PBE run on C1 Nb1 Ti1 (space group No. 156) finished: density of states within about 0.2 eV of the Fermi level = 1.019 states/eV per atom, mean Fermi velocity = 2.496 10⁵ m/s
r2SCAN run on tantalum(IV) carbide (TaC) (space group No. 194) finished: density of states within about 0.2 eV of the Fermi level = 0.414 states/eV per atom, shear modulus (Hill average) = 61.63 GPa, Young's modulus (Hill average) = 171.8 GPa, energy relative to the rocksalt structure = 151.4 meV/atom [observed: TaC (Fm-3m): shear modulus 221 GPa, Young's modulus 560 GPa]
PBE+D3(BJ) run on SbNbTe4 (space group P-6m2), -1.2% uniaxial strain along [1-100] finished: density of states within about 0.2 eV of the Fermi level = 0.875 states/eV per atom, energy relative to the unstrained cell = 0.326 meV/atom, uniaxial stress, positive in tension = -0.363 GPa
LDA run on Au2 Ca3 Hg1 Sr3 Zn1 (space group No. 38), +2.4% biaxial strain in the (001) plane (remark: doubtful) finished: density of states within about 0.2 eV of the Fermi level = 0.602 states/eV per atom
PBEsol run on Ca1 Ce1 Fe2 O6 (space group No. 155), at 2 GPa finished: density of states within about 0.2 eV of the Fermi level = 0.836 states/eV per atom, spin polarisation near the Fermi level = -67.88 %, largest spin moment on one atom = 2.471 μB
RPBE run on Bi1 La1 O6 Sc1 Ti1 (space group No. 6), at 6 GPa (remark: doubtful) finished: density of states within about 0.2 eV of the Fermi level = 0.044 states/eV per atom
LDA run on Au3 Ni5 (space group No. 139), -3% biaxial strain in the (110) plane finished: density of states within about 0.2 eV of the Fermi level = 1.548 states/eV per atom, spin polarisation near the Fermi level = -65.33 %, largest spin moment on one atom = 0.527 μB
PBE+D3(BJ) run on MgIn2SiO6 (space group P-6m2), on the lattice of CdIn2SiO6 (remark: doubtful) finished: density of states within about 0.2 eV of the Fermi level = 0.025 states/eV per atom